Relaxed structures from a DFT study of interstitial Ca at the 90° Shockley partial in Si (Fd-3m)

They can include metastable forms and reference structures, such as a clean host or a free molecule. Learned potentials proposed many of the starting structures, and made any amorphous part.

The defect in the dipole's cell (CaSi576, charge +1, net moment 1 μB), relaxed in r2SCAN:
577
Lattice="18.8433 -18.9121 -0.0004 21.0148 18.9121 -0.0003 0 0 15.3992" pbc="T T T"
Si 16.455 -13 0.022
Si 23.094 -12.98 0.037
Si 18.671 -12.207 0.025
Si 25.266 -12.136 0.038
Si 11.923 -9.854 0.018
Si 25.244 -9.796 -0.002
Si 7.471 -6.654 0.041
Si 9.703 -5.793 0.037
Si 35.883 0.382 0.039
Si 35.371 2.712 0.041
Si 30.681 5.861 0.006
Si 32.932 6.658 0.013
Si 26.243 9.06 0.001
Si 28.482 9.862 0.024
Si 15.182 12.156 0.046
Si 21.764 12.197 0.021
Si 17.372 12.947 0.009
Si 23.975 12.992 0.034
Si 17.304 15.284 0.019
Si 21.028 -16.151 0.068
Si 16.561 -15.357 0.056
Si 9.696 -3.377 0.059
Si 31.946 -2.851 0.146
Si 5.08 -2.751 0.089
Si 38.089 -0.414 0.078
Si 2.513 0.404 0.143
Si 8.643 2.898 0.124
Si 4.356 3.577 0.084
Si 23.888 15.351 0.064
Si 19.465 16.132 0.053
Si 4.761 -0.394 0.232
Si 9.09 0.619 0.52
Si 32.482 -0.605 0.685
Si 11.354 0.627 1.423
Si 15.728 -0.402 1.7
Si 19.885 -3.553 1.844
Si 13.143 -3.481 1.822
Si 15.441 -2.749 1.825
Si 22.12 -2.744 1.845
Si 34.704 -0.608 1.783
Si 28.81 -0.461 1.767
Si 22.381 -0.392 1.785
Si 17.986 0.388 1.773
Si 24.638 0.402 1.751
Si 18.266 2.737 1.83
Si 11.768 2.909 1.786
Si 20.5 3.543 1.848
Si 13.98 3.595 1.811
Si 15.279 -12.263 1.937
Si 15.268 -9.876 1.916
Si 21.951 -9.84 1.919
Si 28.518 -9.792 1.879
Si 17.506 -9.081 1.911
Si 10.804 -9.034 1.945
Si 24.148 -9.025 1.917
Si 30.736 -6.777 1.885
Si 17.544 -6.712 1.877
Si 24.171 -6.679 1.887
Si 13.079 -5.863 1.874
Si 19.779 -5.915 1.876
Si 26.38 -5.895 1.877
Si 26.452 -3.55 1.861
Si 28.671 -2.816 1.891
Si 24.934 2.748 1.853
Si 31.595 2.712 1.939
Si 34.084 3.422 1.924
Si 27.227 3.496 1.863
Si 34.041 5.83 1.947
Si 14.044 5.935 1.854
Si 20.617 5.901 1.879
Si 27.309 5.873 1.897
Si 16.251 6.696 1.877
Si 22.848 6.696 1.89
Si 9.682 6.803 1.866
Si 16.279 9.039 1.917
Si 22.892 9.058 1.919
Si 11.898 9.817 1.878
Si 18.479 9.836 1.918
Si 25.122 9.847 1.93
Si 18.456 12.186 1.948
Si 17.731 -16.157 1.963
Si 19.919 -15.348 1.985
Si 19.794 -12.994 1.952
Si 21.99 -12.194 1.955
Si 10.823 -6.628 1.95
Si 32.928 -6.023 1.995
Si 6.318 -5.888 1.972
Si 6.252 -3.516 2.005
Si 35.082 -2.907 1.971
Si 8.471 -2.652 2.019
Si 39.088 0.402 2.02
Si 5.442 2.768 2.022
Si 7.567 3.664 2.035
Si 7.506 5.996 1.969
Si 29.566 6.64 1.953
Si 29.594 9.041 1.952
Si 25.108 12.215 1.957
Si 20.654 12.979 1.953
Si 20.568 15.33 1.976
Si 22.757 16.14 1.996
Si 32.909 -3.703 2.074
Si 1.465 -0.41 2.065
Si 30.963 0.326 2.181
Si 5.815 0.421 2.187
Si 8.092 -0.314 2.379
Si 12.367 -0.309 3.419
Si 14.657 0.401 3.6
Si 12.023 -2.652 3.738
Si 19.061 -0.409 3.704
Si 25.562 -0.397 3.733
Si 21.312 0.401 3.721
Si 27.774 0.364 3.685
Si 14.984 2.745 3.728
Si 10.768 3.761 3.736
Si 18.629 -9.853 3.839
Si 25.222 -9.823 3.847
Si 14.158 -9.066 3.837
Si 20.845 -9.059 3.838
Si 27.418 -9.047 3.807
Si 14.19 -6.681 3.802
Si 20.871 -6.702 3.806
Si 27.417 -6.727 3.802
Si 29.637 -6.054 3.804
Si 16.443 -5.915 3.797
Si 23.084 -5.897 3.807
Si 29.643 -3.749 3.807
Si 16.542 -3.55 3.757
Si 23.174 -3.544 3.778
Si 18.801 -2.761 3.765
Si 25.39 -2.752 3.779
Ca 33.116 1.206 3.778
Si 28.278 2.687 3.831
Si 21.582 2.752 3.771
Si 17.205 3.532 3.758
Si 23.838 3.547 3.783
Si 17.313 5.888 3.798
Si 23.951 5.909 3.813
Si 10.773 6.066 3.78
Si 12.991 6.745 3.782
Si 19.528 6.688 3.808
Si 26.202 6.683 3.828
Si 19.569 9.045 3.84
Si 12.996 9.066 3.806
Si 21.783 9.84 3.849
Si 21.017 -16.158 3.924
Si 16.62 -15.352 3.883
Si 16.447 -12.997 3.867
Si 23.083 -12.993 3.887
Si 18.668 -12.212 3.868
Si 25.254 -12.157 3.887
Si 11.918 -9.864 3.865
Si 7.473 -6.657 3.892
Si 9.704 -5.795 3.888
Si 9.698 -3.378 3.909
Si 5.078 -2.752 3.941
Si 37.994 -0.448 3.906
Si 35.726 0.302 3.869
Si 35.434 2.76 3.862
Si 4.346 3.567 3.936
Si 30.672 5.837 3.912
Si 32.921 6.643 3.878
Si 26.244 9.06 3.853
Si 15.199 9.819 3.853
Si 28.483 9.859 3.88
Si 15.178 12.149 3.911
Si 21.762 12.199 3.879
Si 17.357 12.964 3.886
Si 23.975 12.991 3.887
Si 17.289 15.31 3.934
Si 23.885 15.349 3.919
Si 19.461 16.115 3.911
Si 31.773 -2.877 3.982
Si 2.505 0.4 4.005
Si 8.644 2.898 3.974
Si 30.606 3.437 3.971
Si 4.756 -0.396 4.089
Si 9.093 0.62 4.37
Si 31.057 -0.666 4.453
Si 11.357 0.628 5.272
Si 28.891 -0.645 5.455
Si 15.731 -0.402 5.55
Si 17.99 0.386 5.624
Si 11.768 2.91 5.636
Si 28.516 -9.793 5.73
Si 30.73 -6.782 5.74
Si 17.548 -6.705 5.727
Si 24.143 -6.71 5.738
Si 13.081 -5.865 5.723
Si 19.78 -5.913 5.728
Si 26.346 -5.947 5.726
Si 19.882 -3.554 5.698
Si 26.385 -3.617 5.709
Si 13.145 -3.482 5.671
Si 28.592 -2.943 5.709
Si 15.443 -2.75 5.676
Si 22.114 -2.747 5.704
Si 22.333 -0.393 5.672
Si 24.561 0.415 5.671
Si 18.268 2.735 5.681
Si 24.911 2.756 5.722
Si 20.502 3.541 5.7
Si 13.98 3.596 5.66
Si 14.043 5.935 5.703
Si 20.618 5.899 5.729
Si 16.251 6.694 5.729
Si 22.849 6.695 5.742
Si 9.682 6.803 5.717
Si 11.9 9.813 5.733
Si 17.698 -16.162 5.839
Si 19.895 -15.359 5.837
Si 13.078 -13.039 5.793
Si 19.777 -13.004 5.803
Si 15.308 -12.231 5.793
Si 21.976 -12.208 5.804
Si 15.284 -9.856 5.765
Si 21.935 -9.855 5.769
Si 17.516 -9.07 5.761
Si 10.806 -9.038 5.797
Si 24.13 -9.05 5.767
Si 10.825 -6.631 5.799
Si 32.908 -5.972 5.824
Si 6.32 -5.89 5.822
Si 34.994 -2.781 5.836
Si 27.198 3.519 5.753
Si 34.177 3.492 5.821
Si 27.301 5.888 5.764
Si 7.505 5.995 5.819
Si 29.561 6.647 5.831
Si 16.279 9.035 5.771
Si 29.594 9.045 5.812
Si 22.893 9.056 5.77
Si 18.477 9.835 5.77
Si 25.122 9.846 5.782
Si 18.451 12.186 5.807
Si 25.11 12.215 5.808
Si 20.646 12.987 5.807
Si 20.559 15.343 5.845
Si 22.749 16.144 5.847
Si 32.849 -3.634 5.901
Si 6.254 -3.518 5.854
Si 8.473 -2.653 5.868
Si 1.405 -0.411 5.899
Si 34.604 -0.437 5.9
Si 38.995 0.39 5.87
Si 31.895 2.685 5.945
Si 5.442 2.767 5.871
Si 7.567 3.664 5.886
Si 5.822 0.422 6.034
Si 8.097 -0.314 6.229
Si 32.235 0.285 6.307
Si 12.369 -0.309 7.269
Si 27.971 0.312 7.434
Si 25.69 -0.404 7.537
Si 14.659 0.401 7.45
Si 16.445 -5.913 7.648
Si 29.634 -3.747 7.649
Si 16.541 -3.55 7.609
Si 23.181 -3.54 7.633
Si 18.8 -2.762 7.62
Si 25.399 -2.751 7.629
Si 12.024 -2.652 7.588
Si 19.045 -0.409 7.569
Si 21.286 0.404 7.598
Si 14.983 2.747 7.578
Si 28.341 2.658 7.643
Si 21.575 2.753 7.63
Si 17.205 3.53 7.608
Si 23.83 3.553 7.65
Si 10.768 3.761 7.587
Si 17.313 5.885 7.647
Si 10.773 6.066 7.631
Si 12.991 6.743 7.634
Si 16.55 -15.36 7.749
Si 16.451 -13.001 7.723
Si 23.079 -12.995 7.736
Si 18.666 -12.211 7.723
Si 25.251 -12.159 7.737
Si 11.924 -9.866 7.715
Si 18.631 -9.851 7.691
Si 25.22 -9.826 7.697
Si 14.162 -9.062 7.688
Si 20.846 -9.057 7.69
Si 27.417 -9.05 7.659
Si 7.474 -6.654 7.745
Si 14.192 -6.68 7.653
Si 20.873 -6.7 7.659
Si 27.416 -6.732 7.654
Si 29.636 -6.052 7.659
Si 23.087 -5.896 7.66
Si 9.706 -5.795 7.737
Si 23.948 5.913 7.67
Si 32.94 6.642 7.728
Si 19.527 6.687 7.657
Si 26.198 6.691 7.69
Si 19.569 9.043 7.688
Si 12.996 9.064 7.659
Si 26.243 9.066 7.709
Si 15.192 9.837 7.693
Si 21.782 9.842 7.697
Si 28.483 9.862 7.735
Si 15.163 12.174 7.741
Si 21.762 12.2 7.725
Si 17.342 12.992 7.725
Si 23.974 12.995 7.733
Si 21.01 -16.157 7.771
Si 9.699 -3.378 7.758
Si 31.764 -2.876 7.846
Si 5.08 -2.749 7.786
Si 37.939 -0.409 7.803
Si 2.489 0.399 7.829
Si 35.673 0.389 7.816
Si 35.352 2.741 7.76
Si 8.644 2.899 7.824
Si 30.667 3.385 7.827
Si 4.341 3.566 7.783
Si 30.698 5.8 7.753
Si 17.251 15.345 7.761
Si 23.888 15.354 7.766
Si 19.428 16.149 7.762
Si 4.746 -0.394 7.922
Si 9.096 0.621 8.219
Si 31.251 -0.616 8.3
Si 11.358 0.629 9.122
Si 29.013 -0.608 9.282
Si 15.725 -0.403 9.405
Si 13.144 -3.482 9.522
Si 15.441 -2.75 9.527
Si 22.386 -0.392 9.507
Si 17.98 0.387 9.485
Si 24.642 0.401 9.483
Si 18.261 2.736 9.533
Si 11.769 2.912 9.486
Si 13.981 3.599 9.512
Si 15.315 -12.218 9.644
Si 15.291 -9.847 9.617
Si 21.943 -9.848 9.62
Si 28.517 -9.794 9.582
Si 17.522 -9.062 9.613
Si 10.809 -9.038 9.645
Si 24.138 -9.041 9.618
Si 30.735 -6.782 9.592
Si 17.554 -6.699 9.579
Si 24.157 -6.699 9.589
Si 10.825 -6.631 9.649
Si 13.081 -5.864 9.573
Si 19.787 -5.908 9.581
Si 26.362 -5.93 9.578
Si 26.419 -3.594 9.557
Si 19.89 -3.549 9.551
Si 28.629 -2.899 9.553
Si 22.125 -2.742 9.556
Si 24.942 2.746 9.562
Si 20.493 3.543 9.553
Si 27.24 3.488 9.574
Si 14.042 5.939 9.556
Si 20.614 5.899 9.579
Si 27.318 5.866 9.601
Si 16.249 6.699 9.573
Si 22.843 6.7 9.594
Si 9.681 6.802 9.568
Si 16.277 9.043 9.609
Si 22.891 9.06 9.619
Si 11.9 9.814 9.585
Si 18.475 9.842 9.612
Si 25.119 9.854 9.631
Si 18.45 12.194 9.638
Si 20.647 12.992 9.649
Si 17.701 -16.149 9.678
Si 19.896 -15.351 9.688
Si 13.088 -13.025 9.656
Si 19.786 -12.997 9.653
Si 21.983 -12.201 9.655
Si 32.916 -5.978 9.676
Si 6.318 -5.881 9.669
Si 32.861 -3.644 9.749
Si 6.254 -3.511 9.701
Si 34.998 -2.77 9.693
Si 8.473 -2.651 9.716
Si 1.439 -0.405 9.745
Si 39.055 0.406 9.702
Si 31.959 2.642 9.739
Si 5.438 2.767 9.72
Si 34.173 3.518 9.675
Si 7.564 3.663 9.735
Si 7.503 5.995 9.669
Si 29.579 6.626 9.668
Si 29.602 9.032 9.656
Si 25.108 12.221 9.655
Si 20.557 15.346 9.675
Si 22.749 16.146 9.69
Si 34.628 -0.422 9.777
Si 5.815 0.421 9.874
Si 8.092 -0.313 10.072
Si 32.357 0.311 10.116
Si 12.364 -0.309 11.119
Si 28.02 0.321 11.259
Si 14.651 0.401 11.301
Si 12.022 -2.652 11.438
Si 19.066 -0.408 11.414
Si 25.735 -0.394 11.384
Si 21.32 0.401 11.435
Si 14.981 2.745 11.428
Si 10.768 3.763 11.436
Si 18.639 -9.843 11.542
Si 25.226 -9.819 11.548
Si 14.165 -9.057 11.538
Si 20.854 -9.049 11.541
Si 27.423 -9.04 11.51
Si 14.194 -6.675 11.503
Si 20.885 -6.692 11.51
Si 27.43 -6.72 11.505
Si 29.649 -6.035 11.51
Si 16.447 -5.91 11.498
Si 23.1 -5.886 11.511
Si 29.66 -3.729 11.495
Si 16.543 -3.547 11.459
Si 23.202 -3.531 11.484
Si 18.804 -2.759 11.47
Si 25.426 -2.739 11.478
Si 28.375 2.662 11.486
Si 21.581 2.752 11.472
Si 17.201 3.535 11.459
Si 23.835 3.547 11.48
Si 17.31 5.891 11.495
Si 23.95 5.908 11.511
Si 10.774 6.069 11.482
Si 19.526 6.688 11.504
Si 26.2 6.685 11.52
Si 12.99 6.751 11.488
Si 19.569 9.042 11.53
Si 12.995 9.075 11.516
Si 26.244 9.063 11.549
Si 15.199 9.828 11.54
Si 21.781 9.844 11.545
Si 21.011 -16.153 11.622
Si 16.568 -15.347 11.6
Si 16.463 -12.99 11.572
Si 23.084 -12.99 11.587
Si 18.676 -12.202 11.573
Si 25.255 -12.153 11.589
Si 11.926 -9.857 11.569
Si 7.471 -6.649 11.587
Si 9.705 -5.794 11.585
Si 9.698 -3.377 11.607
Si 5.079 -2.748 11.636
Si 38.026 -0.402 11.63
Si 35.799 0.412 11.603
Si 35.375 2.756 11.594
Si 30.721 3.366 11.624
Si 4.343 3.57 11.635
Si 30.711 5.789 11.598
Si 32.943 6.656 11.578
Si 28.481 9.87 11.569
Si 15.182 12.159 11.582
Si 21.762 12.202 11.569
Si 17.359 12.981 11.567
Si 23.974 12.996 11.582
Si 17.281 15.33 11.59
Si 23.887 15.354 11.611
Si 19.452 16.148 11.601
Si 31.798 -2.879 11.703
Si 2.513 0.405 11.678
Si 8.644 2.901 11.672
Si 4.761 -0.392 11.774
Si 9.089 0.621 12.068
Si 31.383 -0.604 12.171
Si 11.352 0.627 12.972
Si 29.112 -0.581 13.097
Si 15.727 -0.402 13.25
Si 17.985 0.389 13.323
Si 24.667 0.403 13.325
Si 11.766 2.909 13.335
Si 28.523 -9.782 13.434
Si 17.557 -6.696 13.428
Si 24.173 -6.685 13.44
Si 13.081 -5.862 13.423
Si 19.79 -5.904 13.429
Si 26.382 -5.908 13.428
Si 26.454 -3.571 13.408
Si 13.143 -3.481 13.372
Si 19.895 -3.546 13.398
Si 28.67 -2.858 13.399
Si 15.44 -2.748 13.376
Si 22.132 -2.739 13.402
Si 22.403 -0.39 13.357
Si 18.265 2.738 13.38
Si 24.934 2.752 13.398
Si 20.499 3.544 13.398
Si 27.219 3.502 13.386
Si 13.979 3.595 13.361
Si 14.043 5.934 13.403
Si 20.616 5.902 13.427
Si 27.309 5.878 13.439
Si 16.249 6.697 13.425
Si 22.847 6.696 13.438
Si 9.685 6.811 13.42
Si 11.9 9.84 13.443
Si 17.705 -16.15 13.53
Si 19.9 -15.348 13.542
Si 13.102 -13.015 13.501
Si 19.79 -12.993 13.505
Si 15.325 -12.208 13.492
Si 21.987 -12.194 13.507
Si 15.295 -9.84 13.467
Si 21.95 -9.841 13.471
Si 17.526 -9.057 13.462
Si 10.807 -9.03 13.493
Si 24.147 -9.029 13.469
Si 30.743 -6.747 13.453
Si 10.824 -6.626 13.5
Si 32.944 -5.998 13.519
Si 6.318 -5.886 13.519
Si 35.05 -2.783 13.518
Si 34.821 -0.414 13.535
Si 39.098 0.41 13.547
Si 34.201 3.529 13.519
Si 7.509 6.001 13.52
Si 29.562 6.662 13.479
Si 16.279 9.04 13.462
Si 22.892 9.057 13.466
Si 29.593 9.055 13.491
Si 18.481 9.828 13.458
Si 25.121 9.847 13.478
Si 18.462 12.174 13.479
Si 25.108 12.216 13.504
Si 20.653 12.986 13.498
Si 20.567 15.341 13.52
Si 22.757 16.146 13.54
Si 32.921 -3.673 13.581
Si 6.252 -3.515 13.551
Si 8.471 -2.652 13.566
Si 1.469 -0.403 13.595
Si 31.992 2.66 13.573
Si 5.445 2.771 13.569
Si 7.57 3.668 13.585
Si 5.818 0.423 13.731
Si 8.092 -0.314 13.926
Si 32.617 0.359 13.902
Si 12.364 -0.309 14.968
Si 28.09 0.34 15.094
Si 14.655 0.401 15.149
Si 25.771 -0.394 15.225
Si 16.445 -5.911 15.347
Si 16.542 -3.547 15.307
Si 23.204 -3.529 15.33
Si 18.801 -2.759 15.314
Si 12.021 -2.652 15.288
Si 25.432 -2.735 15.322
Si 19.057 -0.406 15.255
Si 21.306 0.404 15.269
Si 14.983 2.745 15.277
Si 28.325 2.695 15.305
Si 21.582 2.754 15.321
Si 17.204 3.533 15.307
Si 23.84 3.548 15.328
Si 30.616 3.473 15.345
Si 10.768 3.76 15.286
Si 17.312 5.89 15.346
Si 10.774 6.065 15.33
Si 12.992 6.743 15.332
Si 18.635 -9.848 15.392
Si 14.162 -9.058 15.387
Si 20.851 -9.051 15.39
Si 27.444 -9.003 15.361
Si 14.192 -6.676 15.354
Si 20.883 -6.693 15.358
Si 27.468 -6.668 15.357
Si 23.099 -5.885 15.358
Si 29.688 -5.926 15.37
Si 29.732 -3.577 15.369
Si 23.95 5.909 15.361
Si 19.528 6.689 15.356
Si 26.202 6.682 15.371
Si 19.569 9.045 15.386
Si 12.998 9.064 15.357
Si 15.2 9.824 15.396
Si 21.783 9.84 15.395
